crystal  symmetry  system  method  remark  result  lab value
1T-silicon ditelluride  P-3m1  -  r²SCAN+rVV10  without LO-TO splitting  top optical phonon 328 cm⁻¹  -
Zr2PdZn  P4/mmm  -  rev-vdW-DF2  -  volume 18 Å³ per atom  -
HfSn3S6Se2  R-3m  -  PET-MAD-S 1.6 (machine-learned potential)  -  volume 24 Å³ per atom  -
Mg4O3S  I-42m  at 12 GPa  BEEF-vdW  -  calculated band gap 3.9 eV  -
TiGe  P63/mmc  -  r²SCAN  -  resistivity from phonons at 300 K (in the basal plane) 23.39 μΩ cm; resistivity from phonons at 300 K (along c) 17.82 μΩ cm; electron-phonon coupling constant λ 0.096; electrons' mean free path at 300 K 18.66 nm  TiGe (Pnma): resistivity = 152.2 μΩ cm (298 K)
AgCuBi  I4mm  -  PET-OMAD-S (machine-learned potential)  -  energy of formation 0.2 eV per atom  -
ordered PtS0.75Se1.25  P3m1  +2% (0001) biaxial strain  r²SCAN+D3(BJ)  -  lattice constant a 3.734 Å; lattice constant c 19.82 Å; density 8.819 g/cm³; mean distance to the nearest neighbour 2.476 Å; shortest distance from S to its first shell of neighbours 2.445 Å; longest distance from S to its first shell of neighbours 2.446 Å  -
Hg4SSe2Te  R3m  -  r²SCAN0  -  calculated band gap 0.0 eV  -
Ba2SrW2O9  R-3m  -  r²SCAN  -  highest zone-centre vibration of the computed cell 884.7 cm⁻¹  -
TaRuFe4  F-43m  -  HSE06  -  density of states within about 0.2 eV of the Fermi level 0.318 states/eV per atom; spin polarisation near the Fermi level -0.33 %; largest spin moment on one atom 3.131 μB  -
ZnCd2S2Te  Cm  -  HSE06  -  energy of mixing from Zn3S2Te and Cd3S2Te in the Imm2 structure 12.76 meV/atom  -
SrSnF6  Fm-3m  -  LDA  -  shear modulus (Hill average) 20.59 GPa; Young's modulus (Hill average) 55.43 GPa; elastic constant C11 161.9 GPa; elastic constant C12 9.15 GPa; elastic constant C44 4.83 GPa  -